## gaseous HfCl3(NHMe)⁻, doublet, anion of: trichloro(methylamido)hafnium
ωB97X-D3(BJ) results
∠(Cl–Hf–N)_max: 146 degrees

## gaseous HfCl4(NHMe2), name: tetrachloro(dimethylamine)hafnium
ωB97X-D3(BJ) results
∠(Cl–Hf–N)_max: 179 degrees